Task: estimate the HISS result for Ag2Al5 (C2/m, #12) (on the lattice of Co2Al5).
Answer: calculated band gap 0.0 eV

Q: What does DFT (LDA) give for SrCO3 (Ama2)?
A: The CBM effective mass is 1.42 m0.

Q: What does DFT (r2SCAN) give for MgSiAs2 (Pna21)?
A: The E_f is -0.4 eV atom⁻¹.

Task: estimate the HISS result for ScZn3 (Fm-3m, #225).
Answer: calculated band gap 0.0 eV

Task: estimate the PET-MAD-S 1.6+D3(BJ) (machine-learned potential) result for Rb2ZrCl6 (R-3, #148) (+1.2% biaxial strain in the (11-20) plane).
Answer: E_strained − E_unstrained 0.513 meV/atom and avg. in-plane stress (+ = tension) 0.276 GPa

Q: What does r²SCAN+SOC give for LaAuGa6 (P4/mmm, #123) (at 5 GPa)?
A: The DOS near EF (about ±0.2 eV) is 0.241 states/eV per atom.

Task: estimate the DFT-PBEsol result for BaZnO2 (Cmcm) (+1% biaxial strain in the (010) plane).
Answer: εs 20

Task: estimate the DFT (r2SCAN) result for LiF2H (P63/mmc) (remark: without LO-TO splitting).
Answer: highest Γ-point phonon frequency 2314 cm⁻¹

Task: estimate the hybrid DFT (HSE06) result for Pb4MgS5 (R-3m, #166).
Answer: E_f -0.7 eV atom⁻¹

Task: estimate the DFT-PBEsol result for ordered MgZnSn0.5Ge0.5O4 (C2/m, #12).
Answer: bulk elastic modulus 154 GPa

Task: estimate the DFT (r2SCAN) result for ZrVNi2Ge4 (P4mm, #99).
Answer: DOS near EF (about ±0.2 eV) 0.449 states/eV per atom, spin polarisation of the electronic states near the Fermi level -28.89 % and largest single-site spin moment (m_max) 0.970 μB

Q: What does DFT (r2SCAN) give for LaMnFeGe2 (I-4m2, #119) (on the lattice of LaMnFeSi2) (remark: doubtful: a control may not isolate what it is meant to, or may not be quite as described)?
A: The frequency of the lowest Γ-point optical mode (negative values denote imaginary frequencies) is 78.09 cm⁻¹.